{"formula": "CaRu4Sn6", "sg": "I-42m", "xc": "DFT-r2SCAN", "electronic density of states near the Fermi level (within about 0.4 eV) [states/eV per atom]": 0.640}